{"compound": "monoclinic MnPt2Te6", "space_group": "C2/m, No. 12", "method": "r2SCAN+rVV10", "IE (monolayer) [eV]": 4.71, "E_vac − E_CBM (monolayer) [eV]": 4.58, "M_tot (monolayer) [μB per formula unit]": 3, "layer thickness d (between outermost atomic centres) [Å]": 2.96, "interlayer d-spacing of the bulk [Å]": 6.03, "d_min (interlayer, atom to atom) [Å]": 3.84}
{"compound": "rhombohedral BeTe", "space_group": "R-3m, No. 166", "method": "r2SCAN+rVV10", "IE (monolayer) [eV]": 4.99, "E_vac − E_CBM (monolayer) [eV]": 2.63, "layer thickness d (between outermost atomic centres) [Å]": 3.41, "single-layer strain on separation from the parent crystal [%]": 0.0, "interlayer d-spacing of the bulk [Å]": 7.55, "d_min (interlayer, atom to atom) [Å]": 4.14}